Computed values

reconstructed OH-terminated amorphous InGaZnO4 surface with 5.2 HF/nm² added, recoil ejection of ZnF from the surface, kick along the outward normal to the group ZnF as a whole with ligands that it shared with its neighbours, which has 3 Zn-O, 1 Zn-F and 1 F-Zn bonds to the surface and whose Zn lies 3.80 Å below the highest atom, 1.16 nm² cell at 0 K by r²SCAN molecular dynamics (remark: not checked against measurements; may be off, as the trajectory didn't conserve energy well; it passes close to another atom; a learned potential made the glass; the threshold for a recoil of one of its atoms alone could be quite different) → threshold recoil energy (at which the Zn leaves as ZnF2(OH2)) 10.7 eV
TiN(100), initially bare, with N swapped for 3 F at 5.6 nm⁻², recoil ejection of F from the surface, kick along the outward normal to the F atom, which has 3 F-Ti bonds to the surface and lies 2.81 Å below the highest atom, 0.71 nm² cell at 0 K by r²SCAN molecular dynamics (remark: not checked against measurements) → threshold recoil energy 10.6 eV, ratio of the threshold recoil energy to the frozen-atom removal energy 1.58
reconstructed clean monoclinic HfO2(001) after replacing O with S at a density of 11.4 per nm², recoil ejection of Hf from the surface, kick along the outward normal to the Hf atom, which has 2 Hf-O and 5 Hf-S bonds to the surface and lies 1.36 Å below the highest atom, 1.06 nm² cell at 0 K by r²SCAN molecular dynamics (remark: not checked against measurements; it probably has to squeeze past another atom) → threshold recoil energy (at which the Hf leaves as HfS2) 20.6 eV
rearranged form of amorphous Al2O3 with F, recoil ejection of O from the surface, kick along the outward normal to the O atom, which has 3 O-Al bonds to the surface and lies 1.41 Å below the highest atom, 1.11 nm² cell at 0 K by r²SCAN molecular dynamics (remark: not checked against measurements; a learned potential made the glass) → threshold recoil energy 12.4 eV, ratio of the threshold recoil energy to the frozen-atom removal energy 1.24
(001)-oriented hydroxylated monoclinic ZrO2 with 7.5 bridging OH per nm², recoil ejection of OH from the surface, kick along the outward normal to the group OH as a whole, which has 2 O-Zr bonds to the surface and whose O lies 0.48 Å below the highest atom, 1.07 nm² cell at 0 K by r²SCAN molecular dynamics (remark: not checked against measurements; the threshold for a recoil of one of its atoms alone could be quite different) → threshold recoil energy 7.15 eV, ratio of the threshold recoil energy to the frozen-atom removal energy 1.23
H-capped Si(111) (one H per top Si) after extra H uptake of 6.9 per nm², recoil ejection of H from the surface, kick along the outward normal to the H atom, which has 1 H-Si bond to the surface and is outermost, 1.15 nm² cell at 0 K by r²SCAN molecular dynamics (remark: this method missed its lab check on differences between elements' cohesive energies) → threshold recoil energy 4.13 eV, ratio of the threshold recoil energy to the frozen-atom removal energy 1.08
rearranged form of α-cristobalite SiO2(101) with NH2, recoil ejection of Si(NH2) from the surface, kick along the outward normal to the group Si(NH2) as a whole, which has 3 Si-O bonds to the surface and whose Si lies 2.35 Å below the highest atom, 1.63 nm² cell at 0 K by r²SCAN molecular dynamics (remark: not checked against measurements; a weaker kick already tears the group apart; the threshold for a recoil of one of its atoms alone could be quite different) → threshold recoil energy 25.1 eV, ratio of the threshold recoil energy to the frozen-atom removal energy 1.59